YAg6F12 (space group R-3) / r2SCAN / total magnetic moment per atom 0.2 μB/atom